Calculated properties

| formula | space group | system | functional | result |
|---|---|---|---|---|
| ThMg6O8 | P4/nmm | - | r²SCAN+U | shear modulus of elasticity 101 GPa; elastic modulus (E) 250 GPa |
| C3F4 | Pbcn | (101) surface | r²SCAN+rVV10 | surface energy per unit area 0.1 J/m2 |